Computed values

The point defect B_Be in alpha-beryllium iodide [Ibam, no. 72] (B doping level: 10%) was studied in PBEsol+D3(BJ) (remark: doubtful), where its net spin magnetic moment per cell equals 1 Bohr magnetons.
Sb substituting for Mg in perovskite KMgF3 [Pm-3m] (1 in 7) was studied in DFT-PBEsol, where its net spin magnetic moment per cell equals 1 Bohr magnetons and its largest single-site spin moment (m_max) equals 0.314 Bohr magnetons.
Within DFT-PBEsol, B substituting for Si (site 1 of 2) in HfSnSi2O8 [I-4m2] (1 in 6) is found to have a net spin magnetic moment per cell of 0.999 Bohr magnetons and a largest single-site spin moment (m_max) of 0.184 Bohr magnetons.
Within LAK, the point defect Bi_Ti in tetragonal ordered Zr0.5Ti0.5O2 [I-4m2, no. 119] ((001)-oriented, in-plane biaxial strain of -1%, 1 of 5 sites doped) is found to have a net spin magnetic moment per cell of 1 Bohr magnetons and a largest single-site spin moment (m_max) of 0.175 Bohr magnetons.
The point defect Fe_Si (site 2 of 2) in tetragonal ordered Hf0.5Zr0.5SiO4 [I-4m2, no. 119] (Fe doping level: 25%) was studied in PBE+U, where its net spin magnetic moment per cell equals 4 Bohr magnetons and its largest single-site spin moment (m_max) equals 3.632 Bohr magnetons.
The point defect N_O (next to 3 O, 2 Ta and 2 Y) in monoclinic yttrium tantalate (YTaO4) [P21, no. 4] (1 in every 16 substituted) was studied in DFT-PBEsol, where its net spin magnetic moment per cell equals 1 Bohr magnetons and its largest single-site spin moment (m_max) equals 0.504 Bohr magnetons.
Zr substituting for Ta in Ta2O5 [Cmmm] (25% Zr) was studied in PW91 (remark: doubtful), where its net spin magnetic moment per cell equals 0.970 Bohr magnetons.
The point defect Va_Zr^{0} in tetragonal ordered Hf0.5Zr0.5O2 [I41/a, no. 88] (supercell of 24 atoms) was studied in WC, where its net spin magnetic moment per cell equals 4 Bohr magnetons and its largest single-site spin moment (m_max) equals 0.430 Bohr magnetons.
Within DFT-PBEsol, the point defect B_C in orthorhombic SiCO4 [C2221, no. 20] (1 in every 4 substituted) is found to have a net spin magnetic moment per cell of 0.968 Bohr magnetons and a largest single-site spin moment (m_max) of 0.138 Bohr magnetons.
Within LAK, a neutral Zr vacancy in reidite (ZrSiO4) [I41/a] (24-atom cell) is found to have a net spin magnetic moment per cell of 4 Bohr magnetons and a largest single-site spin moment (m_max) of 0.886 Bohr magnetons.
Within vdW-DF-cx, the point defect Pb_In in trigonal ordered In0.25Ga0.75Te0.25Se0.75 [P3m1, no. 156] (1 in every 4 substituted) (remark: doubtful: the moment doesn't fit the electron count, so bands are partly filled on this k-mesh) is found to have a net spin magnetic moment per cell of 0.540 Bohr magnetons and a largest single-site spin moment (m_max) of 0.099 Bohr magnetons.
A neutral Ge vacancy in rutile GeO2 [P42/mnm] (under -2% of biaxial strain in the (001) plane, 24-atom cell) was studied in rSCAN, where its net spin magnetic moment per cell equals 4 Bohr magnetons and its largest single-site spin moment (m_max) equals 0.575 Bohr magnetons.
The point defect Te_Cl (next to 6 K) in monoclinic CsK5Cl6 [C2/m, no. 12] (Te doping level: 8.33%) was studied in mBJ (remark: doubtful), where its net spin magnetic moment per cell equals 1 Bohr magnetons and its largest single-site spin moment (m_max) equals 0.487 Bohr magnetons.
Within DFT-PBEsol, the point defect Co_Cr in rhombohedral InCrO3 [R3c, no. 161] (1 in every 8 substituted) is found to have a net spin magnetic moment per cell of 21 Bohr magnetons and a largest single-site spin moment (m_max) of 2.790 Bohr magnetons.
The point defect Te_Cl (9-fold site) in monoclinic BaSrF2ClI [Pm, no. 6] (Te doping level: 25%) was studied in RPBE, where its net spin magnetic moment per cell equals 1 Bohr magnetons and its largest single-site spin moment (m_max) equals 0.404 Bohr magnetons.
Within PW91, the point defect Sb_Te in a sheet of molybdenum ditelluride (MoTe2) (Sb doping level: 12.5%) (remark: doubtful: the moment doesn't fit the electron count, so bands are partly filled on this k-mesh) is found to have a net spin magnetic moment per cell of 0.752 Bohr magnetons and a largest single-site spin moment (m_max) of 0.176 Bohr magnetons.
The point defect Y_Sr in monoclinic strontium chromate (SrCrO4) [P21/c, no. 14] (1 in every 4 substituted) was studied in DFT-PBEsol, where its net spin magnetic moment per cell equals 1 Bohr magnetons and its largest single-site spin moment (m_max) equals 0.362 Bohr magnetons.
Within DFT-PBE, the point defect Hg_In in delafossite copper indium oxide (1 in every 7 substituted) is found to have a net spin magnetic moment per cell of 0.999 Bohr magnetons and a largest single-site spin moment (m_max) of 0.114 Bohr magnetons.
Within DFT-PBEsol, the point defect Va_P^{0} (site 4 of 5) in monoclinic ordered Ga0.4Al0.6P [Cm, no. 8] (supercell of 30 atoms) is found to have a net spin magnetic moment per cell of 1 Bohr magnetons and a largest single-site spin moment (m_max) of 0.103 Bohr magnetons.
Within DFT-r2SCAN, the point defect Ge_N (site 6 of 6) in trigonal In2GaAl3N6 [P3m1, no. 156] (1 in every 18 substituted) is found to have a net spin magnetic moment per cell of 1 Bohr magnetons and a largest single-site spin moment (m_max) of 0.209 Bohr magnetons.
The point defect Bi_Sn in rhombohedral Mn2ZrSnO6 [R3, no. 146] (1 in every 4 substituted) was studied in DFT-PBEsol, where its net spin magnetic moment per cell equals 1.002 Bohr magnetons and its largest single-site spin moment (m_max) equals 4.326 Bohr magnetons.
The point defect Va_Cd^{0} (site 3 of 3) in rhombohedral ordered Cd0.6Hg0.4S [R3m, no. 160] (supercell of 30 atoms) was studied in r²SCAN+D4 (remark: doubtful: the moment doesn't fit the electron count, so bands are partly filled on this k-mesh), where its net spin magnetic moment per cell equals 0.689 Bohr magnetons and its largest single-site spin moment (m_max) equals 0.124 Bohr magnetons.
Within PBEsol+D3(BJ), the point defect N_O (4-fold site) in trigonal CsSbP2O8 [P-3, no. 147] (N doping level: 12.5%) is found to have a net spin magnetic moment per cell of 1 Bohr magnetons and a largest single-site spin moment (m_max) of 0.292 Bohr magnetons.
Within TASK, the point defect S_F in griceite (lithium fluoride) (1 in every 27 substituted) is found to have a net spin magnetic moment per cell of 1 Bohr magnetons and a largest single-site spin moment (m_max) of 0.462 Bohr magnetons.
N substituting for S (next to 3 Hf) in HfZrS2Se2 [P3m1] (under +1% of biaxial strain in the (0001) plane, 1 in 8) was studied in DFT-PBE (remark: doubtful), where its net spin magnetic moment per cell equals 0.153 Bohr magnetons and its largest single-site spin moment (m_max) equals 0.041 Bohr magnetons.
Mg substituting for Ag in Rb2AgSb [Cmcm] (25% Mg) was studied in DFT-HSE06 (remark: doubtful), where its net spin magnetic moment per cell equals 0.000 Bohr magnetons and its largest single-site spin moment (m_max) equals 0.000 Bohr magnetons.
A neutral Mo vacancy in MoWO6 [P4mm] (32-atom cell) was studied in DFT-PBE (remark: doubtful: the moment doesn't fit the electron count, so bands are partly filled on this k-mesh), where its net spin magnetic moment per cell equals 0.893 Bohr magnetons and its largest single-site spin moment (m_max) equals 0.126 Bohr magnetons.
Within DFT (LDA), the point defect Va_Ga^{0} (site 1 of 3) in orthorhombic Ga3Al3NAs5 [Pmm2, no. 25] (supercell of 24 atoms) (remark: doubtful: the moment doesn't fit the electron count, so bands are partly filled on this k-mesh) is found to have a net spin magnetic moment per cell of 1.128 Bohr magnetons and a largest single-site spin moment (m_max) of 0.493 Bohr magnetons.
The point defect C_i^{0} in Lu2MnS4 thiospinel (supercell of 28 atoms) was studied in DFT-PBEsol, where its net spin magnetic moment per cell equals 17.99 Bohr magnetons and its largest single-site spin moment (m_max) equals 4.221 Bohr magnetons.
Within DFT-PBE, the point defect Ag_Fe in MoSi2-type FeAl2 (Ag doping level: 11.1%) is found to have a net spin magnetic moment per cell of 0.969 Bohr magnetons and a largest single-site spin moment (m_max) of 0.351 Bohr magnetons.
P substituting for O (next to 1 Al and 2 Ga) in GaAlO3 [Cc] (1 in 24) was studied in DFT-r2SCAN, where its net spin magnetic moment per cell equals 1 Bohr magnetons and its largest single-site spin moment (m_max) equals 0.363 Bohr magnetons.
The point defect Va_Si^{0} (site 4 of 5) in monoclinic ordered Sn0.5Si2.5N4 [Pm, no. 6] (supercell of 28 atoms) was studied in DFT-PBEsol (remark: doubtful: the cell isn't fully relaxed), where its net spin magnetic moment per cell equals 1.999 Bohr magnetons and its largest single-site spin moment (m_max) equals 0.403 Bohr magnetons.